r²SCAN gives a (101) slab of tetragonal La3V2N6 (I4/mmm, No. 139) (top layer VN, then N) a direction-averaged surface stress (tensile positive) of 2.7 N/m.
r²SCAN gives a (11-20) slab of InN (top layer InN, then InN) a direction-averaged surface stress (tensile positive) of -0.4 N/m.
r²SCAN+rVV10 predicts that the (01-12) surface of Sn5Te6 (R-3m) (ending in half a plane of Sn over Sn, Te, Te, Te, Sn, Sn and Te) has a direction-averaged surface stress (tensile positive) of 0.1 N/m.
r²SCAN predicts that a (0001) slab of trigonal CoPdSb2 (P-3m1, No. 164) (top layer a half layer of Pd, then Sb) has a direction-averaged surface stress (tensile positive) of 1.1 N/m.